DFT results

PBEsol run on triclinic LiAg₃Hg₂Si₂Se₈ [P1, No. 1] (remark: doubtful: the gap is so narrow that the bands may be inverted) finished: hole effective mass (harmonic mean over directions) = 0.200 mₑ
PBEsol run on GaAlTe3 [Cc] finished: hole effective mass (harmonic mean over directions) = 0.257 mₑ, polycrystalline shear modulus in the Voigt-Reuss-Hill approximation = 17.31 GPa, E_Hill = 43.10 GPa, Voigt-Reuss-Hill Poisson ratio ν_VRH = 0.245, longitudinal sound speed in the polycrystalline material = 3.144 km s⁻¹